First-principles data

Ca$_{5}$Bi$_{2}$O$_{2}$ (P4/mmm) by DFT-LDA => elastic Debye temperature 316.9 K